Calculated properties

Within HSE, a substitutional tin atom complexed with an interstitial fluorine atom (Sn_Ge–F_i) in diamond-cubic Ge [#227] (measured lattice, +1 charge state, C1 (approximately Cs) symmetry) is found to have a F–Ge bond length at the defect (64-site supercell, single k-point) of 1.873 Å.